CAM-B3LYP gives S replacing I (SI) in Sr2OI2 (Ibam, orthorhombic) (1/12 substitution) a calculated gap between filled and empty levels of 4.878 eV, a net spin moment of the cell of 1 μB and a largest spin moment on one atom of 0.709 μB.
PBE0 predicts that P replacing S (PS) in Cd2OS (I-42d, tetragonal) (25% P doping) (remark: doubtful: the run may have ended in a false, metastable or unconverged electronic or spin state) has a calculated gap between filled and empty levels of 0.000 eV.